Calculated properties

## Rh2HfSn intermetallic in P63/mmc, #194, (10-12) face
r²SCAN results
workfunction: 4.16 eV

## iron monosilicide (111) surface in Pnma, #62
r²SCAN results
workfunction: 4.50 eV

## Zr3Os3BP2 (20-21) surface in P-62m, #189
GGA-PBEsol results
workfunction: 4.22 eV

## Zr3NbMoMnGe3 (010) surface in Pmn21, #31
r²SCAN results
workfunction: 3.10 eV

## B2 VRu (110) surface in Pm-3m, #221
r²SCAN results
workfunction: 4.80 eV

## Ir6Pt2B8IBr2 (001) surface in P-1, #2
r²SCAN results
workfunction: 5.59 eV

## platinum aluminum silicide PtAlSi in Cmce, #64, (310) face
r²SCAN results
workfunction: 4.68 eV

## rhodium platinum arsenide RhPtAs in Fm-3m, #225, (100) face
r2SCAN+rVV10 results
workfunction: 5.06 eV

## lanthanum pentanickel (21-30) surface in P6/mmm, #191
DFT-LDA results
workfunction: 3.90 eV
measured: LaNi5 (phase not stated): work function = 3.47 eV (1200 to 1450 K, thermionic, at maximum emission current, thermionic emission)

## iron gallium sulfide Fe2Ga2S5 in P63/mmc, #194, (0001) face
r2SCAN+rVV10 results
workfunction: 4.18 eV

## lithium scandium sulfide LiSc3S4 in R-3m, #166, (01-15) face
r²SCAN results
workfunction: 3.16 eV

## Heusler ScPt2Al (211) surface
r²SCAN results
workfunction: 3.94 eV

## Mg2PtGa intermetallic in P63/mmc, #194, (0001) face
r²SCAN results
workfunction: 3.03 eV

## Cr3Os2Ag2 intermetallic in I4/mmm, #139, (001) face
r²SCAN results
workfunction: 4.07 eV

## copper nickel silicide Cu2NiSi in I-4m2, #119, (111) face, NM calculation
r²SCAN results
workfunction: 4.73 eV

## lanthanum rhodium silicide LaRhSi3 in I4mm, #107, (100) face
r²SCAN results
workfunction: 3.85 eV

## TiNiGe in Pnma, (101) surface, no spin
r²SCAN results
workfunction: 4.14 eV

## MgNiSi in P4/nmm, (001) surface, no spin
r²SCAN results
workfunction: 3.37 eV

## Hf3BN (100) surface in Pnma, #62
r²SCAN results
workfunction: 3.82 eV

## LaPd5 intermetallic in P6/mmm, #191, (10-13) face
r²SCAN results
workfunction: 4.20 eV

## strontium tin oxide Sr2SnO in Cmcm, #63, (110) face
r²SCAN results
workfunction: 2.36 eV

## TiV2Tc2 intermetallic in P4/mmm, #123, (111) face
r²SCAN results
workfunction: 4.35 eV

## Ni2GeSi (001) surface in P21/m, #11, NM calculation
r²SCAN results
workfunction: 4.53 eV

## YRh3 intermetallic in R-3m, #166, (01-18) face
r²SCAN results
workfunction: 4.08 eV

## copper beryllium selenide CuBe11Se12 in Fdd2, #43, (100) face
r²SCAN results
workfunction: 5.80 eV

## vanadium boride V3B8 in P6/mmm, #191, (0001) face
GGA-PBEsol results
workfunction: 6.40 eV

## Ti3Ru2Pb2 intermetallic in I4/mmm, #139, (001) face
r²SCAN results
workfunction: 4.50 eV

## Co2CrGe Heusler alloy (211) surface
r²SCAN results
workfunction: 4.23 eV

## Ta4GeC3 (10-12) surface in P63/mmc, #194
r²SCAN results
workfunction: 3.82 eV

## Ba3Bi2O in Cmcm, (150) surface
r2SCAN+rVV10 results
workfunction: 2.98 eV

## TiGaAl2 in I4/mmm, (112) surface
r²SCAN results
workfunction: 4.15 eV

## pyrite-type nickel diarsenide (111) surface, NM calculation
DFT-LDA results
workfunction: 4.93 eV